Calculated properties

Task: estimate the vdW-DF2 result for RbK2I3 [P-3m1] (remark: without LO-TO splitting).
Answer: highest Γ-point phonon frequency 126 cm^-1